Simulation summary

Mg-Cu compound MgCu3 in No. 139
functional: r2SCAN meta-GGA
number of 3d electrons per copper atom in filled states: 9.8
Cu 3d-band center vs. E_F (occupied states): -3.13 eV

Co2TiGe (cobalt titanium germanide) in No. 194
functional: r2SCAN meta-GGA
number of 3d electrons per cobalt atom in filled states: 7.9
Co 3d-band center vs. E_F (occupied states): -2.36 eV
number of 3d electrons per titanium atom in filled states: 2.9
Ti 3d-band center vs. E_F (occupied states): -2.02 eV
number of 4s electrons per germanium atom in filled states: 1.4
Ge 4s-band center vs. E_F (occupied states): -9.66 eV

C5H7N3O4 in No. 2
functional: r2SCAN+rVV10
number of 2p electrons per nitrogen atom in filled states: 2.7
centroid of the occupied N 2p PDOS (E_VBM = 0): -4.86 eV

Rb2NiBr2Cl2 in Cmmm
functional: r2SCAN+U+rVV10
number of 4p electrons per rubidium atom in filled states: 6.0
centroid of the occupied Rb 4p PDOS (E_VBM = 0): -9.18 eV
number of 3d electrons per nickel atom in filled states: 8.3
centroid of the occupied Ni 3d PDOS (E_VBM = 0): -3.76 eV
number of 4p electrons per bromine atom in filled states: 5.6
centroid of the occupied Br 4p PDOS (E_VBM = 0): -1.32 eV

Ca3NpPu2N6 in C2/m
functional: r2SCAN meta-GGA
number of 5f electrons per plutonium atom in filled states: 5.0
Pu 5f-band center vs. E_F (occupied states): -1.43 eV
number of 2p electrons per nitrogen atom in filled states: 4.1
N 2p-band center vs. E_F (occupied states): -2.93 eV

epsilon-Cu3Sb in Pmmn
functional: r2SCAN meta-GGA
number of 3d electrons per copper atom in filled states: 9.8
Cu 3d-band center vs. E_F (occupied states): -3.47 eV
number of 5s electrons per antimony atom in filled states: 1.7
Sb 5s-band center vs. E_F (occupied states): -10.09 eV
number of 5p electrons per antimony atom in filled states: 4.0
Sb 5p-band center vs. E_F (occupied states): -4.42 eV

Ca-Co-Ir compound Ca2CoIr3 in No. 166
functional: r2SCAN meta-GGA
number of 3d electrons per cobalt atom in filled states: 7.7
Co 3d-band center vs. E_F (occupied states): -2.23 eV
number of 5d electrons per iridium atom in filled states: 8.2
Ir 5d-band center vs. E_F (occupied states): -2.68 eV

Gd2(C2O4)(HPO3)2·4H2O in No. 2
functional: r2SCAN meta-GGA
number of 5d electrons per gadolinium atom in filled states: 1.1
centroid of the occupied Gd 5d PDOS (E_VBM = 0): -3.34 eV
number of 4f electrons per gadolinium atom in filled states: 7.1
centroid of the occupied Gd 4f PDOS (E_VBM = 0): -2.19 eV
number of 1s electrons per hydrogen atom in filled states: 0.5
centroid of the occupied H 1s PDOS (E_VBM = 0): -5.40 eV